Computed values

| Crystal | System | Theory | Remark | Hf-F bond length (min) [angstrom] | Distance from Hf to its farthest bonded F neighbor [angstrom] | Hf-O bond length (min) [angstrom] | Distance from Hf to its farthest bonded O neighbor [angstrom] |
|---|---|---|---|---|---|---|---|
| fluorinated (-111) surface of monoclinic HfO2 with 18.3 F atoms per nm² | surface Hf atom (bonded to 4 F and 4 O; 2.2 Å below the adsorbate-free surface's top heavy atom) beside intact adsorbed HCOOH, coverage 0.76 per nm² | r²SCAN+rVV10 | the surface is metastable, as it has a lower form; a bond of the surface opens | 1.89 | 2.25 | 2.09 | 2.42 |